Calculated properties

Sc3MgCo2 intermetallic [P4/mmm]
functional: r2SCAN
plasma energy: 3.87 eV
√⟨v_F²⟩: 5.66 ×10⁵ m/s
product of electrical resistivity ρ and carrier mean free path λ: 20.1 ×10⁻¹⁶ Ω m²
lowest plasma frequency ω_p: 3.29 eV
largest principal value of ω_p: 4.13 eV
product of bulk resistivity and mean free path (ρ_0λ) along the optimal axis: 17.4 ×10⁻¹⁶ Ω m²

scandium rhodium antimonide (ScRh2Sb) [P4/mmm]
functional: r2SCAN
electron occupation of the 3d subshell per scandium atom: 1.8
occupied Sc 3d band centre relative to E_F: -3.16 eV
electron occupation of the 4d subshell per rhodium atom: 8.4
occupied Rh 4d band centre relative to E_F: -2.93 eV
electron occupation of the 5s subshell per antimony atom: 1.5
occupied Sb 5s band centre relative to E_F: -10.74 eV